When the reaction dmbd* + O* → CH3C(CH)C(CH2)CH3* + OH* on Ru(0001) (dmbd: 2,3-dimethylbutadiene) is calculated with r2SCAN+rVV10//rev-vdW-DF2 (remark: the same calculation in rev-vdW-DF2 missed its lab check), the activation energy relative to the separately adsorbed reactants is 1.42 eV.

When the aqueous reaction Si(CH3)3(OSi(OH)3) + NH2OH → Si(CH3)3(ONH2) + Si(OH)4 (undissociated molecules at 1 mol/L in pure water, no explicit solvent) is calculated with ωB97M-V/SMD//B3LYP-D4 (remark: checked against only a few measurements), the reaction free energy at 25 °C is 15.8 kJ/mol and the ΔE_rxn (electronic) is 22.4 kJ/mol.

We ran r2SCAN with HSE06 band edges on a lithium-on-zirconium substitution (Li_Zr) in monoclinic zirconium(IV) oxide [P2₁/c] (remark: a charge may not be stable; the host's gap may be too narrow; the carriers probably lie mostly on the host's atoms) and found that its (+/0) donor level above the valence band is 1.38 eV, its (+/0) donor level below the conduction band is 3.83 eV, its (0/−) acceptor level above the valence band is 1.47 eV and its (0/−) acceptor level below the conduction band is 3.73 eV.

We ran DLPNO-CCSD(T)/CBS//B3LYP-D4 plus ωB97M-V/SMD solvation with no outer waters on [Cu(H₂O)₄]+ + Br- = [CuBr(H₂O)₃] + H₂O (aqueous) (remark: the same calculation in ωB97M-V/SMD missed its lab check; the method's mean absolute error on like measurements is 9.5 log units) and found that its log10 K_assoc at T = 25 °C is 11.0.

When the Cl⁻ + InF dissociation channel of isolated InFCl⁻ is calculated with ωB97M-V//ωB97X-D3(BJ) (remark: not checked against measurements), the ΔE_diss(0 K) is 1.40 eV.

When initially bare rutile TiO2(110), after replacing 5.2 O per nm² by 2 Cl each (1.15 nm² cell) is calculated with r2SCAN+rVV10 (remark: a rebuilt layer, which a real surface needn't reach; sensitive to the slab's thickness), the mean Bader charge before the modification, lifted surface Ti bonded to 4 Cl of the added atoms is 2.34 e, the post-modification mean Bader charge, lifted surface Ti bonded to 4 added Cl is 2.16 e, the average length on the unmodified surface of the back bonds to O that stay intact, for surface Ti later lifted and bonded to 4 added Cl is 1.920 Å and the d_avg of uncleaved titanium–oxygen back bonds once the surface is modified (lifted surface Ti carrying 4 added Cl) is 1.934 Å.

When a neutral Zn atom on Al's site in clean AlN(101̄0) surface (surface supercell of 1.23 nm²) is calculated with HSE06-D3(BJ)//r2SCAN+rVV10 (remark: r2SCAN+rVV10 missed its lab check; a carrier lies partly on the slab's underside; its electronic state is in doubt), the E_seg(6→3), negative = favourable is -0.35 eV.

We ran r2SCAN+rVV10 on the reaction MoOF4 → MoOF4* (in which the surface's Si-H bond parts) on H/Si(100)-(2×1) at one H per dimer atom (supercell area of 1.18 nm²) (remark: not checked against measurements; other bonds change too; the path was followed in a higher electronic state) and found that its energy of the adsorbed products relative to the separated reactants is -1.05 eV.

We ran harmonic transition-state theory on RPBE//rev-vdW-DF2 on F atom transfer from adsorbed SiHF₃ to the Si-terminated (112) surface of tetragonal WSi₂, leaving SiHF₂* and found that its 200 °C forward rate constant, log10(k/s⁻¹) is 0.6, its 300 °C forward rate constant, log10(k/s⁻¹) is 2.5, its 400 °C forward rate constant, log10(k/s⁻¹) is 3.8, its log10(k_rev/s⁻¹) at 300 °C, per site at unit coverages is -4.6 and its log10 of the reactive sticking coefficient at 300 °C is -13.7.

We ran PBE0-D3(BJ) on gaseous SiF3(NH2) and found that its d(Si-F), centre to ligand is 1.574 Å, its d(Si-N), centre to ligand is 1.672 Å, its IAO charge on the central Si is 2.01 e and its q(Si) of the central atom from Bader analysis is 3.30 e.

When β-Ga₂O₃ (space group C2/m) doped with 9.5×10²⁰ cm⁻³ W substituting for 2.5% of the Ga (neutral impurity under periodic boundary conditions, site surrounded by 6 O, cell held at the undoped r2SCAN lattice, without spin-orbit coupling) is calculated with TASK on r2SCAN geometries (remark: not checked against measurements), the total magnetic moment per dopant is 3 μ_B, the spin magnetic moment at the W site is 2.41 μ_B and the magnetic moment on the atoms neighboring W is 0.00 μ_B.

We ran ωB97M-V//ωB97X-D3(BJ) on the gas-phase dissociative electron attachment e⁻ + InMe2(tBu) → InMe2⁻ + tBu (remark: not checked against measurements) and found that its thermochemical threshold at 0 K is 0.98 eV.

We ran DFT (LDA) on wurtzite GaN co-doped with Ca (8.33% of cation sites) and Ti (8.33% of cation sites) ((0001) film, equibiaxial strain +2%, one SQS realization (Ga₄₀Ca₄Ti₄N₄₈), single polarization domain) (remark: not checked against measurements) and found that its piezoelectric constant e33 is 1.53 C m⁻², its piezoelectric constant e31 is -0.22 C m⁻², its piezoelectric constant e15 is -0.20 C m⁻² and its effective piezoelectric stress coefficient e31,f of a clamped film is -0.79 C m⁻².

When pyrite-type osmium(IV) oxide (cell and coordinates from the r²SCAN meta-GGA) is calculated with HSE06 + Boltzmann transport with a constant mean free path (remark: not checked against measurements), the three-axis average of the transverse orbital MR at a field-mean free path product of 100 T nm is 1.1 %, the three-axis average of the transverse orbital MR at a field-mean free path product of 1000 T nm is 44 %, the longitudinal orbital magnetoresistance Δρ/ρ at Bℓ = 100 T nm, averaged over three axes is 0.76 % and the longitudinal orbital magnetoresistance Δρ/ρ at Bℓ = 1000 T nm, averaged over three axes is 21 %.

When the reaction SiF2N(CH3)2* → SiFN(CH3)2* + F* on Si-terminated tetragonal MoSi2(112) is calculated with rev-vdW-DF2, the breaking Si-F bond distance at the TS is 1.98 Å, the absolute value of the transition-state imaginary frequency, frozen slab is 171 1/cm, the Q_ads^TS (Bader, net) is -0.66 e and the E_ZPE(TS) − E_ZPE(IS) is -0.04 eV.

We ran B2GP-PLYP-D3(BJ)//ωB97X-D3(BJ) on the gas-phase dissociative electron attachment e⁻ + Os(OH) → Os + OH⁻ (remark: not checked against measurements; includes a large, rough spin-orbit shift) and found that its thermochemical threshold at 0 K is 1.90 eV.

We ran r2SCAN+rVV10 on zinc blende GaN co-doped with 12.5% Ca and 12.5% Zr on the cation sites (zero pressure, one Ga₃₆Ca₆Zr₆N₄₈ SQS) and found that its effective coordination number of Ga is 3.9, its mean interatomic distance from Ga to its bonded neighbors is 1.962 Å, its effective coordination number of Zr is 4.0, its mean interatomic distance from Zr to its bonded neighbors is 2.060 Å, its effective coordination number of Ca is 4.0 and its mean interatomic distance from Ca to its bonded neighbors is 2.267 Å.

We ran ωB97M-V/SMD//B3LYP-D4 on the aqueous cleavage of the Si-N bond of Si(SiH3)(NH2)2-NHSiH3 (a cluster model of silicon-rich nitride) by water (model with 3 extra explicit waters, reacting associatively in pure water) (remark: this method missed its lab check) and found that its E_elec(RC) rel. to isolated reactants is -34.6 kJ/mol, its ΔE‡_el (separated reactants → TS1, Si-O bond formation) is 20.2 kJ/mol, its electronic energy change from the separated reactants to the first intermediate (adduct) is -71.0 kJ/mol, its relative electronic energy of TS2 (H transfer, separated reactants as zero) is -22.2 kJ/mol, its electronic energy of the second intermediate (adduct) relative to the isolated reactants is -29.7 kJ/mol and its ΔEel of the H-transfer transition state TS3 vs. separated reactants is -25.8 kJ/mol.

We ran dielectric-dependent range-separated hybrid r2SCAN on Cr on Hf's site in free-standing monolayer 1T-HfS2 and found that its equilibrium charge state at midgap is -1 e, its highest thermodynamically stable charge state is 1 e and its most negative stable charge state is -1 e.

We ran DFT-r2SCAN on an O atom (bonded to 1 In, 1 Ga and 1 Zn; to 1 In, 1 Ga and 2 Zn without the defect; 2.69 Å from the defect) at interstitial H (charge +1; as a hydroxyl; nearest metals Ga at 2.4 Å, In at 2.7 Å, Zn at 2.9 Å, In at 2.9 Å and Zn at 3.2 Å) in InGaZnO₄ (amorphous, low density, 4.75 g/cm³) (remark: not checked against measurements; a learned potential made the glass; without the cell's charged background, about 0.2 eV higher per unit of positive charge; with the core hole its sign may differ) and found that its initial-state O 1s core-level shift (CLS) from the mean O binding energy in the defect-free film is -0.21 eV and its ΔEB(O 1s, initial state) with respect to the same site in the defect-free cell is 0.11 eV.

When a Si atom (bonded to 1 O at 1.66 Å, 2 Ge at 2.41 to 2.43 Å and 1 Si at 2.44 Å; 0.7 Å into the Si0.25Ge0.75 from the interface) in a stack of SiO₂ film on a relaxed Si₀.₂₅Ge₀.₇₅(001) substrate is calculated with HSE06 ΔSCF (remark: atoms' shifts narrowly missed their lab check; one small model of the interface; the alloy is an ordered stand-in; the frozen core made Si's shifts 12% too large in test molecules), the Si 2p BE shift (reference: mean peak position inside the Si₀.₂₅Ge₀.₇₅) is 0.90 eV.

We ran LC-ωPBE-D3(BJ)/SMD//B3LYP-D4 with no outer waters on the aqueous conversion of [Cu(C2H4N4)(OH)] (linear, singlet, ligand bound by 1 ring N, protonated at ring N) to [Cu(C2H3N4)(H2O)] (linear, singlet, ligand bound by 1 ring N) (balanced by liquid water; ligand, in any protonation state: 3-amino-1,2,4-triazole) (remark: not checked against measurements) and found that its standard Gibbs energy change at 25 °C is 20.4 kJ/mol.

We ran RPA@PBEsol//r2SCAN+rVV10 on Hf(NMe2)4 adsorbed on amorphous HfO2 with 6.7 OH per nm² (coverage 0.84 per nm², intact) (remark: not checked against measurements; one small patch, and a learned potential made the glass; at best metastable, as a reacted form is lower in r2SCAN+rVV10; a bond of the surface opens) and found that its adsorption energy E_ads (negative = exothermic) is -1.88 eV.

When an O atom (bonded to 2 Ga and 1 Zn; 3.98 Å from the defect) at interstitial H (charge +1; as a hydroxyl; nearest metals In at 2.4 Å, In at 2.5 Å, In at 2.6 Å, Ga at 3.1 Å and In at 3.1 Å) in amorphous In-Ga-Zn-O (In:Ga:Zn = 3:1:1) is calculated with HSE06 on r2SCAN geometries (remark: such values missed their lab check; a learned potential made the glass), the ¹⁷O NMR quadrupolar coupling parameter C_Q is 4.96 MHz.